Simulation summary

## N-phase NaNbO3 (11-20) surface, 11.0-Å-thick slab
DFT (LDA) results
electron affinity χ: 4.24 eV